DFT results

| compound | space group | method | bulk modulus [GPa] | experiment |
|---|---|---|---|---|
| delafossite CuScO2 | R-3m | DFT-r2SCAN | 150 | - |
| α-Hf | - | DFT-PBEsol | 114 | bulk modulus 109 GPa (hcp) |
| ErNiAl2 | Cmcm, No. 63 | DFT-r2SCAN | 102 | - |
| Li3Ni4Si2 | P-3m1, No. 164 | DFT-r2SCAN | 117 | - |
| Dy2FeN3 | Immm | DFT-r2SCAN | 190 | - |
| SrGeTeO6 | P312, No. 149 | DFT-r2SCAN | 112 | - |
| ordered Hg0.8Cd0.2Se | I-4m2, No. 119 | DFT (LDA) | 58 | - |
| PaCu2Ga2 | P4/nmm | DFT-r2SCAN | 130 | - |
| Ag2HgF5 | C2/c | DFT-r2SCAN | 48 | - |
| PmTiSbO6 | P312, No. 149 | DFT-r2SCAN | 155 | - |
| Th3Si2 | P4/mbm | DFT-r2SCAN | 92 | - |
| Sr2SiS4 | P21, No. 4 | r²SCAN+rVV10 | 39 | - |
| Co2MnAl | Fm-3m, No. 225 | DFT-r2SCAN | 197 | - |
| anatase-type TaON | - | r²SCAN+rVV10 | 225 | - |
| CaPtZn2 | Cmcm, No. 63 | DFT-r2SCAN | 58 | - |
| PrRhI | P-3m1, No. 164 | r²SCAN+D4 | 35 | - |
| Pr4SbSe3 | Cmmm, No. 65 | r²SCAN+rVV10 | 74 | - |
| ZrCuSi | Pnma, No. 62 | DFT-r2SCAN | 156 | - |
| ScTi3N4 | R-3m, No. 166 | DFT-r2SCAN | 274 | - |
| BaCo2V2O8 | I41/acd, No. 142 | r²SCAN+U | 97 | - |
| ReP3 | Pnma, No. 62 | DFT-r2SCAN | 182 | - |
| TcGaGe | I4/mmm, No. 139 | DFT-r2SCAN | 144 | - |
| Pr2Sn3Bi | Cmmm, No. 65 | DFT-r2SCAN | 56 | - |
| Ca2PtO4 | Pbam, No. 55 | DFT-r2SCAN | 132 | - |
| Mg3CoCr8F48 | P-1, No. 2 | r²SCAN+U+rVV10 | 27 | - |
| cubic vacancy-ordered double perovskite Rb2SnI6 | - | DFT-r2SCAN | 11 | - |
| MgSnP2 | I-42d | r²SCAN+rVV10 | 64 | - |
| Y31TiAg32 | Im-3m | DFT (LDA) | 85 | - |
| Zr3TaSi2 | Fmm2, No. 42 | DFT-r2SCAN | 152 | - |
| Eu2MgGa3 | Cm, No. 8 | DFT-r2SCAN | 47 | - |
| Cr2O3 | R-3c, No. 167 | DFT-r2SCAN | 234 | bulk modulus 224 GPa (corundum) |
| AuTi7(CO3)16 | P-1, No. 2 | DFT-r2SCAN | 32 | - |